[r2SCAN+rVV10//rev-vdW-DF2] Si2H6* + Cl* → SiH3SiH2* + HCl* on Si-terminated TaSi2(10-12) with a Cl precoverage of 9.2 per nm², periodic surface cell of 1.53 square nanometres (remark: not checked against measurements; the surface itself rearranges; the layer rearranges into a lower form than its reference; it may split as it lands; the layer rearranges into a higher form than its reference, and a lower one may exist; an adsorbed state may be short-lived; the layer has a lower arrangement that the search missed; may include a further rebuilding of the surface; the layer is metastable): reaction energy relative to isolated adsorbed species, without coadsorbate interactions = 0.64 eV
[r2SCAN+rVV10] hydrogen-covered germanium (001) 2×1 surface, reaction H* + H* → H2(g) (recombinative desorption) at neighbouring atoms of two dimers in one row (Ge-H and Si-H), 2.56 nm² simulation cell: zero-point energy difference between transition state and initial state = -0.06 eV, zero-point vibrational contribution to the energy of reaction to the separated products = -0.14 eV
[rev-vdW-DF2] H loss from SiH3Br* to give SiH2Br* and H* on the Si-terminated (210) facet of HfSi (axis convention b < c < a) (remark: this method missed its lab check; it probably has a faster way to split): activation energy (Ea) relative to the adsorbed reactant state = 0.35 eV, ETS relative to the gas-phase reactant = -1.41 eV
[r2SCAN+rVV10] Ru(0001) with no preadsorbed species, band of the N-C stretch of CH3 bonded to N (mixed with the N-C stretch of CH2 bonded to N and Ru; one mode per cell) at the reacting site after the step NMe2* → MeN=CH2* + H* (earlier: NMe2 is adsorbed alone), slab model with a cell area of 1.0 nm² (remark: such values missed their lab check in r2SCAN+rVV10; the product may have lower forms): band position (harmonic approximation) = 1109 1/cm
[PBE0-D3(BJ) on r2SCAN+rVV10 geometries] a-InGaZnO4, reaction Zn-O + CH3OH → Zn-OCH3 + H-O of one molecule with one Zn-O bond, attack on Zn in one ZnO5 unit, breaking a representative 1.99 Å bond to O with 3 Zn and 1 Ga neighbors at 101°, 105° and 132° to that bond (remark: a learned potential made the glass): theoretical Γ-point band gap of the cell before the molecule is introduced = 3.42 eV, theoretical band gap Eg of the simulation cell (Γ point, pre-reactive complex) = 3.39 eV, theoretical Eg(Γ) of the product cell = 3.12 eV
[LAK on r2SCAN geometries] amorphous In2O3, O atom (bonded to 3 In; to 4 In without the defect; 3.94 Å from the defect) at an O vacancy (charge 0; the missing O was bonded to 4 In; nearest metals In at 1.9 Å, In at 2.1 Å, In at 2.3 Å, In at 2.8 Å and In at 3.9 Å) (remark: such values missed their lab check; a learned potential made the glass; the structure isn't a minimum in HSE06; it may ionize in a larger cell): ¹⁷O quadrupole coupling C_Q (eQV_zz/h) = -4.11 MHz
[PBE0-D3(BJ)/SMD//B3LYP-D4] B-O bond cleavage in B(OH)F-OSi(OH)3 (a borosilicate glass cluster model) by H3PO4 with H3O⁺ in aqueous solution, extra explicit H2O: 3, etchant: 1 mol/L, preassociated, mechanism: associative (remark: this method missed its lab check; the change with temperature is unreliable): log10 of the pseudo-first-order Eyring rate constant per bond in s⁻¹ at 80 °C and 1 mol/L preassociated etchant = 3.4, log10 of the pseudo-first-order Eyring rate constant per bond in s⁻¹ at 160 °C and 1 mol/L preassociated etchant = 3.3
[r2SCAN+rVV10] Ge(111), with one H on each top Ge atom, etch step (*Ge)GeI3 + I(g) → *Ge• + GeI4(g) (I• breaking the last Ge-Ge back bond), 1.25 nm² cell (remark: other bonds change too; without the halogen atom's spin-orbit coupling): change in zero-point energy from the separated reactants to the transition state = 0.00 eV
[r2SCAN+rVV10] polar Pca2₁ phase of Hf0.75Zr0.25O2 with 3.12 cat.% Mg and compensating vacancies on 1.56% of O sites, cell and ions relaxed to zero stress, single Hf23Zr8MgO63 SQS cell: Mg effective coordination number = 5.6, mean bond length around Mg = 2.109 Å, Hf effective coordination number = 6.7, mean bond length around Hf = 2.130 Å, Zr effective coordination number = 6.6, mean bond length around Zr = 2.136 Å
[transition-state theory with Eckart tunneling on PBE0-D3(BJ)//ωB97X-D3(BJ)] gas-phase oxidative addition of CH4 to IrH(CO)3 to form IrH2(CH3)(CO)3 (remark: the same calculation in ωB97M-V missed its lab check on rates; may be far slower at low pressure): log₁₀ of the second-order rate constant (cm³ molecule⁻¹ s⁻¹) in the infinite-pressure limit at 100 °C = -25.6, log₁₀ of the second-order rate constant (cm³ molecule⁻¹ s⁻¹) in the infinite-pressure limit at 200 °C = -22.9, log₁₀ of the second-order rate constant (cm³ molecule⁻¹ s⁻¹) in the infinite-pressure limit at 300 °C = -21.1, log₁₀ of the second-order rate constant (cm³ molecule⁻¹ s⁻¹) in the infinite-pressure limit at 400 °C = -19.9
[HSE06 ΔSCF on r2SCAN geometries] zinc-blende ZnSe [F-43m], Li on Zn's site, charge -1, atom: Zn with 4 Se at 2.41 to 2.47 Å, 4.0 Å from the defect (remark: such values missed their lab check, which had only other elements): Zn 2p binding energy shift with respect to the pristine bulk = -0.39 eV
[DD-PBE0 on HSE06 geometries] wurtzite AlN, C–O defect pair (C_N–O_N), charge +1, spin 1/2, about C1 symmetry, nucleus: Al with 3 N at 1.88 to 1.90 Å and 1 C at 1.95 Å, 1.95 Å from the atom with the most spin (remark: the isotropic part lacks core polarization): ²⁷Al isotropic hyperfine coupling constant = -23.4 MHz, ²⁷Al dipolar hyperfine coupling b (A∥ = a_iso + 2b) = 1.66 MHz
[r²SCAN] Ta2C [P-3m1], dissolved Sn, rich limits set by the pure elements or spontaneous vacancies, ignoring other compounds (remark: not checked against measurements): Ta-rich equilibrium activation enthalpy of interstitial diffusion, with its most stable site as the zero of energy = 8.78 eV, C-rich equilibrium activation enthalpy of interstitial diffusion, with its most stable site as the zero of energy = 9.88 eV
[HISS] oxygen vacancy near the SiO2/Si(001) interface, distance from interface 1 into the Si: 0.3 Å (remark: one site in one model; a metastable level in HSE06; includes a wider rearrangement of the stack; its rebonding leaves an atom further out short of a bond; the same calculation in HSE06 missed its lab check): ε(+2/+1) − E_VBM, Si = 0.14 eV
[rev-vdW-DF2] CH2CCH(CH2)O* + O* → CH2CH(O)CCH* + OH* step on the (100) surface of Rh (remark: a lower path, on which other bonds change too, may exist): length of the breaking C-H bond in the transition state = 1.36 Å, length of the forming H-O bond in the transition state = 1.27 Å, TS imaginary mode frequency with a frozen slab (absolute value) = 1510 1/cm, net Bader charge of the adsorbate at the transition state = -1.42 e, zero-point energy correction to the forward activation energy = -0.11 eV
[PBEsol ΔSCF on r2SCAN+rVV10 geometries] 0.5 ML O(3-fold hollow)/Mo(110)-(2×1), C atom (in C3H8N; bonded to 2 H, N and C) of reacted Hf(NEtMe)4 (split into C9H24HfN3 (on Mo and O) and C3H8N (on Mo)), surface concentration Γ = 0.55 nm⁻² (remark: its lab check passed, but had no case like this; other products may be lower): BE(C 1s) relative to the Fermi edge with single-line experimental calibration = 285.17 eV